Compound & Symmetry & System & Theory & Remark & Result & observed \\
\hline
Zr3InN2 & P63/mmc & neutral Zr vacancy (3-fold site), 36-atom cell & PBEsol & - & density of states within about 0.4 eV of the Fermi level 0.423 states/eV per atom & - \\
GaFe4Sc & #216 & neutral iron vacancy defect, supercell of 24 atoms & BEEF-vdW & - & density of states within about 0.4 eV of the Fermi level 0.959 states/eV per atom; spin polarisation near the Fermi level -32.88 %; net spin moment of the cell 28.48 μB; largest spin moment on one atom 2.202 μB & - \\
VZr2Hf2S10 & #12 & neutral hafnium on the zirconium site, supercell of 30 atoms & r2SCAN+D3(BJ) & doubtful: the cells may differ in a second way, such as a distortion that only some of them made, so their differences needn't come from the stated change & density of states within about 0.4 eV of the Fermi level 0.154 states/eV per atom & - \\
GaAlCd2As2S2 & #6 & - & PBEsol & - & computed band gap 0.86 eV & - \\
Cd5Zn2S6Se & R3m & neutral S vacancy (site 3 of 6), 42-atom cell, from the pure elements & HSE06 & - & formation energy 2.97 eV & - \\
Sn2In3PtY3 & - & (10-10) slab, roughly 13 angstroms thick, using the ordered phase's crystallographic axes, outermost tin atoms replaced by lead & HSE06 & - & work function 3.49 eV & - \\
TiGeO4 & C2/m & (100) surface, 14.0 Å film & HSE06 & - & ionization potential 7.24 eV & - \\
Ir2Mo5Nb & #115 & neutral niobium vacancy defect, supercell of 32 atoms & HISS & - & density of states within about 0.4 eV of the Fermi level 0.717 states/eV per atom & - \\
Sr2LaAg6 & P6/mmm & (10-10) surface, 21.3 Å film & r²SCAN & doubtful & density of states within about 0.2 eV of the Fermi level 0.499 states/eV per atom & - \\
Cu2ZrSSeTe & C2/m & (001) surface, 14.0 Å film & HSE06 & - & electron affinity 3.67 eV & - \\
SnCo2Mn & #225 & - & r²SCAN & - & density of states within about 0.4 eV of the Fermi level 0.550 states/eV per atom; spin polarisation near the Fermi level -1.01 %; largest spin moment on one atom 3.465 μB & ordered moment = 3.6 μB (L2_1, for Mn) \\
AlInP2 & #39 & tin-on-indium substitution (site 1 of 2), substitution level 1/8 & PET-MAD-S 1.6 (machine-learned potential) & - & substitution energy 0.79 eV & - \\
BeSiP2 & Pmn21 & - & SevenNet-0 (machine-learned potential) & - & shear modulus (Hill average) 21.41 GPa; Young's modulus (Hill average) 58.88 GPa; Poisson's ratio (Hill average) 0.375; longitudinal speed of sound in a polycrystal 6.591 km/s; transverse speed of sound in a polycrystal 2.949 km/s; elastic Debye temperature 387.5 K & - \\
SnPbS2 & #12 & neutral lead on the sulfur site (site 4 of 4), 48-atom supercell, referenced to the pure elements & PBEsol & - & formation energy 2.53 eV & - \\
Mg3Ga2Al & - & (010) film, about 7 Å thick ({001} on the underlying tetragonal axes), with Cd for the outermost Mg & HSE06 & - & density of states within about 0.2 eV of the Fermi level 0.373 states/eV per atom & - \\
Al3In2PAs4 & #160 & magnesium-on-indium substitution (site 2 of 2), substitution level 1/8 & r²SCAN & doubtful: the moment doesn't fit the electron count, so bands are partly filled on this k-mesh & computed widest gap near the Fermi level 1.076 eV; computed gap between filled and empty levels 0.000 eV & - \\
Co2Fe3Mn(1 0 0) surface & #65 & thickness t = 7.9 Å & vdW-DF-cx & doubtful: it includes the strain energy of another functional's geometry & surface energy 3.21 J/m2 & - \\
Y2Cr2CSi2 & C2/m & Sb substituting for Si, 1 in 8 & BEEF-vdW & - & density of states within about 0.4 eV of the Fermi level 0.580 states/eV per atom & - \\
RhNi2Mo2Mg & #107 & - & PBEsol & - & density of states within about 0.4 eV of the Fermi level 0.718 states/eV per atom & - \\
Nb4TaSr2CO8 & #74 & pair in the close arrangement & r²SCAN & - & density of states within about 0.4 eV of the Fermi level 0.217 states/eV per atom & - \\
AlPtLa(0 0 1) surface & #62 & thickness t = 15.6 Å & PBEsol & - & density of states within about 0.2 eV of the Fermi level 0.730 states/eV per atom & - \\
Bi4Pt2Rh(0 0 1) surface & #12 & thickness t = 18.2 Å & r²SCAN & - & work function 4.27 eV & - \\
Hg3SnS4(1 0 0) surface & #121 & thickness t = 12.0 Å & PBEsol & - & computed band gap 0.62 eV & - \\
WCo2Ni & I-4m2 & - & optPBE-vdW & - & density of states within about 0.2 eV of the Fermi level 1.144 states/eV per atom; mean Fermi velocity 1.840 10⁵ m/s; spin polarisation near the Fermi level -45.32 %; largest spin moment on one atom 0.602 μB & - \\
VTiTa4O12 & #8 & - & MACE-MPA-0 (machine-learned potential) & - & volume 11.9 Å³/atom & - \\
BaHfAs2 & C2/m & - & r²SCAN & - & density of states within about 0.4 eV of the Fermi level 0.145 states/eV per atom; shear modulus (Hill average) 43.59 GPa; Young's modulus (Hill average) 108.2 GPa; Poisson's ratio (Hill average) 0.240; longitudinal speed of sound in a polycrystal 4.191 km/s; transverse speed of sound in a polycrystal 2.449 km/s & - \\
Sn2Pb3Se4Te(11-20) surface & #160 & thickness t = 6.5 Å & PBEsol & - & computed smallest direct gap 0.402 eV & - \\
Pd3VHfTe10 & #1 & neutral tellurium vacancy defect (site 7 of 10), 30-atom supercell, referenced to the pure elements & r²SCAN & doubtful: it includes the strain energy of another functional's geometry & formation energy 1.07 eV & - \\
Mn2CoIrNi5 & Cm & - & r²SCAN & - & density 10.26 g/cm³; mean distance to the nearest neighbour 2.471 Å; lattice constant a 10.87 Å; lattice constant b 3.583 Å; lattice constant c 5.731 Å; β of the conventional cell 108.3 ° & - \\
Bi4InBa & #216 & antimony-on-bismuth substitution, doped with 25% antimony & r²SCAN & doubtful: the cells may differ in a second way, such as a distortion that only some of them made, so their differences needn't come from the stated change & reflectance at 589 nm 60.34 %; refractive index at 589 nm 2.514; extinction coefficient at 589 nm 3.606; refractive index at 193 nm 0.652; extinction coefficient at 193 nm 1.818 & - \\
TiCuAl & P-6m2 & - & r²SCAN & - & formation energy -0.32 eV/atom & - \\
Ti3Ba2Se8 & #12 & - & HSE06 & - & computed band gap 1.20 eV & - \\